At the rev-vdW-DF2 on r2SCAN+rVV10 geometries level, one Mo atom on free-standing monolayer 1H-MoS2 with O in place of both S atoms of one column (remark: not checked against measurements; assumes that the spin changes freely) shows a permeation barrier across the sheet, referenced to the lowest-energy site of 3.50 eV.

At the GGA-PBEsol level, perovskite SrTiO3 with 3 Ca for Sr in 8 formula units (one quasi-random cell, stress-free, space group Pm, pseudocubic axes a ≤ b ≤ c) (remark: the same calculation in PBEsol on the r2SCAN+rVV10 structure missed its lab check) shows an ion-clamped dielectric constant in the a direction of 6.21, a clamped-ion permittivity along the b axis of 6.18 and a c-axis electronic dielectric constant of 5.99.

According to HSE06-D3(BJ)//r2SCAN+rVV10 with a ωB97M-V cluster correction, the reaction Ge-H* + TiCl4 → Ge-TiCl3* + HCl (ligand exchange on a hydrogen-ended surface) on Ge(100)-(2×1) with H-Ge-Ge-H surface dimers (1.28 nm² cell) (remark: not checked against measurements) has a precursor-state adsorption energy before reaction (negative = bound) of -0.60 eV, an energy of reaction between isolated reactants and isolated products of 0.56 eV, a reaction energy from separated reactants to adsorbed products, before desorption of 0.34 eV and a product desorption energy of 0.22 eV.

According to DFT-LDA, perovskite CaTiO3 with 5 Ti replaced by Sn in a supercell of 8 formula units (one quasi-random cell, stress-free, space group P1, pseudocubic axes a ≤ b ≤ c) (remark: not checked against measurements; the cell is polar, so this may be a frozen ferroelectric's response; includes local shifts around the defects) has an ionic polarization P_ion (nominal charges) of 3.9 μC/cm2.